DFT results

crystal	method	remark	result	lab value
cubic BaS (100) on top of tetragonal BaTiO3 (100)	r2SCAN+rVV10	-	interfacial work of separation 0.74 J/m2; shortest interfacial contact distance 2.37 angstrom; interface dipole potential -1.08 eV	-
bilayer Sb4Te3Se3	r2SCAN+rVV10	this method failed a lab check: work of separation	work of adhesion 0.306 J/m2	-
hexagonal Pt2B (0001) on top of rhombohedral LaAlO3 (11-20)	r2SCAN+rVV10	this method failed a lab check: work of separation	interfacial work of separation 1.33 J/m2	-
Re (0001) coating on BaO-terminated BaSnO3 (001)	r2SCAN+rVV10	the interface didn't stay intact; this method failed a lab check: a work of adhesion's change between two substrates	interfacial work of separation 0.85 J/m2; min(W_sep, 2γ_metal) 0.85 J/m2; angle of contact 137 deg	-
Pm-3m SrTiO3(100) on I4/m Ba2CaWO6(110)	r2SCAN+rVV10	-	interfacial work of separation 1.44 J/m2; shortest interfacial contact distance 2.00 angstrom; interface dipole potential 1.21 eV	-
α-CaF2 (110) on top of cubic pyrochlore Ca2Ta2O7 (110)	r2SCAN+rVV10	-	interfacial work of separation 1.03 J/m2; shortest interfacial contact distance 2.10 angstrom; interface dipole potential -0.97 eV	-
hexagonal CuS (0001) on top of cubic Ir (100)	r2SCAN+rVV10	-	interfacial work of separation 2.95 J/m2; shortest interfacial contact distance 2.26 angstrom; V_CPD -1.94 eV	-
Al (001) coating on 4H-structured SiC (11−20)	r2SCAN+rVV10	this method failed its lab check	interfacial work of separation 2.51 J/m2; min(W_sep, 2γ_metal) 2.39 J/m2; angle of contact 0 deg	Al on SiC: work of adhesion = 1.45 J/m² (1373 K, liquid metal)
I-42d ZnSiAs2(110) on I-42d MgGeP2(110)	r2SCAN+rVV10	-	interfacial work of separation 1.91 J/m2; shortest interfacial contact distance 2.24 angstrom; interface dipole energy 0.30 eV	-
Cmc21 Rb2S3(110) on Fm-3m CaF2(111)	r2SCAN+rVV10	-	interfacial work of separation 0.27 J/m2; shortest interfacial contact distance 2.80 angstrom; interface dipole potential -0.20 eV	-
Sb (0001) coating on NaF (110)	r2SCAN+rVV10	this method failed a lab check: a work of adhesion's change between two substrates	interfacial work of separation 0.23 J/m2; min(W_sep, 2γ_metal) 0.23 J/m2; angle of contact 104 deg	-
tetragonal Mo2N (100) on top of hexagonal Ru (10-10)	r2SCAN+rVV10	-	interfacial work of separation 4.47 J/m2; shortest interfacial contact distance 2.09 angstrom; V_CPD -0.86 eV	-
RuAl (110) coating on LiYF4 (101)	r2SCAN+rVV10	this method failed a lab check: a work of adhesion's change between two substrates	interfacial work of separation 0.49 J/m2; min(W_sep, 2γ_metal) 0.49 J/m2; angle of contact 145 deg	-
hexagonal YSi2 (11-20) on top of monoclinic NbAs2 (20-1)	r2SCAN+rVV10	-	interfacial work of separation 1.46 J/m2; shortest interfacial contact distance 2.35 angstrom; V_CPD -1.27 eV	-
tetragonal SrMoO4 (001) on top of cubic ZnS (100)	r2SCAN+rVV10	-	interfacial work of separation 0.82 J/m2; shortest interfacial contact distance 2.16 angstrom; interface dipole potential -1.00 eV	-
tetragonal TiGa3 (001) on top of trigonal Sm2O2S (01-11)	r2SCAN+rVV10	this method failed a lab check: work of separation	interfacial work of separation 1.65 J/m2	-
tetragonal TiAlN2 (001) [rock salt (100)] on top of cubic Laves phase NdMg2 (100)	r2SCAN+rVV10	-	interfacial work of separation 1.57 J/m2; shortest interfacial contact distance 2.59 angstrom; V_CPD -1.51 eV	-
P42/mnm FeGa3(111) on P63/mmc WSe2(0001)	r2SCAN+rVV10	-	interfacial work of separation 0.59 J/m2; shortest interfacial contact distance 2.62 angstrom; interface dipole potential 0.18 eV	-
tetragonal Mo2B (211) on top of cubic ScSb (100)	r2SCAN+rVV10	-	interfacial work of separation 2.67 J/m2; shortest interfacial contact distance 2.32 angstrom; V_CPD 0.42 eV	-
cubic LaB6 (111) on top of rhombohedral CaPdF6 (01-12)	r2SCAN+rVV10	this method failed a lab check: work of separation	interfacial work of separation 2.66 J/m2	-
Cu (001) coating on ZnTiO3 (10−14)	r2SCAN+rVV10	this method failed a lab check: a work of adhesion's change between two substrates	interfacial work of separation 1.26 J/m2; min(W_sep, 2γ_metal) 1.26 J/m2; angle of contact 112 deg	-
CrB-type NiB (010) on top of cubic Hg3S2Cl2 (100)	r2SCAN+rVV10	this method failed a lab check: work of separation	interfacial work of separation 0.97 J/m2	-
orthorhombic PtSi (101) on top of monoclinic NbAs2 (20-1)	r2SCAN+rVV10	-	interfacial work of separation 2.08 J/m2; shortest interfacial contact distance 2.34 angstrom; V_CPD 0.09 eV	-
orthorhombic Sr2SnS4 (100) on top of hexagonal CdSe (10-10)	r2SCAN+rVV10	-	interfacial work of separation 0.40 J/m2; shortest interfacial contact distance 2.55 angstrom; interface dipole potential -0.97 eV	-